Calculations on a Se-on-As substitution complexed with As on the Ga site (Se_{As}–As_{Ga}) in gallium(III) arsenide (charge +1, atom: As with 3 As at 2.49 Å and 1 Se at 3.02 Å, part of the defect) with r2SCAN ΔSCF (remark: such values missed their lab check; one k-point can split like atoms by about 0.3 eV) yield a core-level As 3d binding-energy shift (relative to the perfect crystal) of 1.11 eV, an initial-state part of the As 3d shift (relative to the perfect crystal) of 1.18 eV and a final-state (screening) part of the As 3d shift (relative to the perfect crystal) of -0.07 eV.